DFT results

Within r²SCAN, AlMg6O8 in #225 is found to have an ε_2^inter(0.5 eV) of 12, an ε_2^inter(0.75 eV) of 9.1, an ε_2^inter(1 eV) of 3.9, an ε_2^inter(1.25 eV) of 0.53, an ε_2^inter(1.5 eV) of 0.93 and an ε_2^inter(2 eV) of 0.44. Sn2HgAs2 in #166 was studied in r2SCAN+rVV10, where its ε_2^inter(3 eV) equals 17 and its ε_2^inter(5 eV) equals 6.2. AuGeS in Pca21 was studied in r²SCAN, where its ε_2^inter(0.5 eV) equals 42, its ε_2^inter(0.75 eV) equals 23, its ε_2^inter(1 eV) equals 15, its ε_2^inter(1.25 eV) equals 13, its ε_2^inter(1.5 eV) equals 9.7 and its ε_2^inter(2 eV) equals 23. Within r²SCAN, Y2AgGa8 in P4/mmm is found to have an ε_2^inter(0.5 eV) of 126, an ε_2^inter(0.75 eV) of 63, an ε_2^inter(1 eV) of 43, an ε_2^inter(1.25 eV) of 39, an ε_2^inter(1.5 eV) of 33 and an ε_2^inter(2 eV) of 32. Within r2SCAN+rVV10, ZnRuBa2N in #123 is found to have an ε_2^inter(0.5 eV) of 4.4, an ε_2^inter(0.75 eV) of 14, an ε_2^inter(1 eV) of 26, an ε_2^inter(1.25 eV) of 29, an ε_2^inter(1.5 eV) of 22 and an ε_2^inter(2 eV) of 11. SrGa in Cmcm was studied in r²SCAN, where its ε_2^inter(3 eV) equals 7.1 and its ε_2^inter(5 eV) equals 4.4. Ni4Cu3CaO12 in #204 was studied in r2SCAN+U, where its ε_2^inter(0.5 eV) equals 20, its ε_2^inter(0.75 eV) equals 21, its ε_2^inter(1 eV) equals 19, its ε_2^inter(1.25 eV) equals 11, its ε_2^inter(1.5 eV) equals 9.5 and its ε_2^inter(2 eV) equals 7.7. Ga2Ag5Mg in #139 was studied in r²SCAN, where its ε_2^inter(0.5 eV) equals 65, its ε_2^inter(0.75 eV) equals 41, its ε_2^inter(1 eV) equals 36, its ε_2^inter(1.25 eV) equals 27, its ε_2^inter(1.5 eV) equals 14 and its ε_2^inter(2 eV) equals 5.8. triiron silicide (Fe3Si) in #139 was studied in r²SCAN, where its ε_2^inter(3 eV) equals 12 and its ε_2^inter(5 eV) equals 7.3. Co2HfSc2 in #15 was studied in r²SCAN, where its ε_2^inter(0.5 eV) equals 65, its ε_2^inter(0.75 eV) equals 48, its ε_2^inter(1 eV) equals 38, its ε_2^inter(1.25 eV) equals 33, its ε_2^inter(1.5 eV) equals 30 and its ε_2^inter(2 eV) equals 24. Au4Ag4Ca3 in #71 was studied in r²SCAN, where its ε_2^inter(0.5 eV) equals 88, its ε_2^inter(0.75 eV) equals 47, its ε_2^inter(1 eV) equals 30, its ε_2^inter(1.25 eV) equals 25, its ε_2^inter(1.5 eV) equals 24 and its ε_2^inter(2 eV) equals 12. Within r2SCAN+rVV10, Bi2NiSr in #129 is found to have an ε_2^inter(3 eV) of 4.5 and an ε_2^inter(5 eV) of 8.6. Fe5Co in P4/mmm was studied in r²SCAN, where its ε_2^inter(0.5 eV) equals 21, its ε_2^inter(0.75 eV) equals 18, its ε_2^inter(1 eV) equals 19, its ε_2^inter(1.25 eV) equals 20, its ε_2^inter(1.5 eV) equals 21 and its ε_2^inter(2 eV) equals 19. SnGa3Ni4Ba2 in #115 was studied in r²SCAN, where its ε_2^inter(3 eV) equals 8.5 and its ε_2^inter(5 eV) equals 5.3. Ca3In4Al2 in C2/m was studied in r²SCAN, where its ε_2^inter(3 eV) equals 16 and its ε_2^inter(5 eV) equals 4.2. Mn2TiB2 in #139 was studied in r²SCAN, where its ε_2^inter(0.5 eV) equals 50, its ε_2^inter(0.75 eV) equals 36, its ε_2^inter(1 eV) equals 46, its ε_2^inter(1.25 eV) equals 33, its ε_2^inter(1.5 eV) equals 34 and its ε_2^inter(2 eV) equals 27.